| Crystal | Space group | Case | Theory | Result |
|---|---|---|---|---|
| Pd3Se8 | R-3 | Fe substituting for Pd, 1 in 9 | HSE03 | density of states within about 0.4 eV of the Fermi level 0.428 states/eV per atom |
| trigonal Pt2 S6 V1 | P-3m1 | Sb substitutional on vanadium, 1 out of 4 | r2SCAN+rVV10 | density of states within about 0.4 eV of the Fermi level 0.262 states/eV per atom; spin polarisation near the Fermi level 48.82 %; net spin moment of the cell 3.915 μB; largest spin moment on one atom 1.378 μB |